Calculated properties

Calculations on La₂Gd₄O₉ in C2/m with HSE06 yield a theoretical direct band gap of 4.96 eV.